Calculated properties

When an O self-interstitial in YB₃O₆ (space group Ibam) (in the growth that favours it most) is calculated with r²SCAN with HSE06 band edges (remark: further charges may be stable), the formation energy with Fermi level at valence band top (charge 0) is 3.00 eV, the formation energy with Fermi level at valence band top (charge -1) is 4.58 eV and the formation energy with Fermi level at valence band top (charge -2) is 6.78 eV.